[DFT-PBEsol] Ni3Sn-type InTi3, substitutional Zr on the In site, 16.7% Zr doping: density of states within about 0.4 eV of the Fermi energy = 1.241 states/eV per atom